First-principles data

Crystal	Symmetry	System	Theory	Remark	a_iso(⁴⁵Sc) [MHz]	Anisotropic hyperfine constant b of ⁴⁵Sc (A∥ = a + 2b) [MHz]
4H-SiC	P63mc	P(C)–Sc(Si) center, 4H polytype, charge +1, spin 1/2, on the quasi-cubic site of C and the quasi-cubic site of Si, about Cs symmetry, nucleus: Sc with 4 C at 2.07 to 2.37 Å and 1 P at 2.43 Å, part of the defect, 2.14 Å from the atom with the most spin	DD-PBE0 on HSE06 geometries	transition-metal guests' couplings missed their lab check	26.2	31.0
HfZrO4	Pc	Sc on Hf's site next to Ti on Hf's site, polar orthorhombic phase, Hf and Zr in alternate (001) planes, charge 0, spin 1/2, about C1 symmetry, nucleus: Sc with 7 O at 2.10 to 2.32 Å, part of the defect, 2.16 Å from the atom with the most spin	HSE06 hybrid DFT	transition-metal guests' couplings missed their lab check; a lower, rearranged state exists	-14.8	0.27